First-principles data

| Compound | System | Method | Remark | Hf 4f binding-energy shift from gaseous HfF₄ (Fermi-level reference for the solid, vacuum-level reference for the gas) [eV] |
|---|---|---|---|---|
| amorphous HfO2 between TiN(001) electrodes | Hf atom (bonded to 4 O at 1.91 to 2.59 Å and 1 N at 2.03 Å; 1.9 Å from the defect's centre; 3.4 Å into the amorphous HfO2 from the electrode's outer plane) at an O vacancy (2.2 Å into the amorphous HfO2 from the electrode's outer plane) in a stack | LAK ΔSCF on r²SCAN geometries | atoms' shifts narrowly missed their lab check; one small model of the interface; the stack has a lower, rebuilt form; includes a wider rearrangement of the stack; atoms move off their sites; a final state screened by an electron from the metal, up to 1 eV under the poorly screened one; the oxide's binding energies are probably too high | -8.40 |
| orthorhombic Hf0.5Zr0.5O2 between TiN(111) electrodes with 5.6 more O per nm² | Hf atom (bonded to 5 O at 2.03 to 2.17 Å and 1 F at 2.15 Å; bonded to the added F; 3.0 Å into the orthorhombic Hf0.5Zr0.5O2 from the electrode's outer plane that the polarization points towards) at interstitial F (2.4 Å into the orthorhombic Hf0.5Zr0.5O2 from the electrode's outer plane that the polarization points towards) in a stack | LAK ΔSCF on r²SCAN geometries | atoms' shifts narrowly missed their lab check; one small model of the interface; the oxide has a head-to-head domain wall; a final state screened by an electron from the metal, up to 1 eV under the poorly screened one; the oxide's binding energies are probably too high | -8.26 |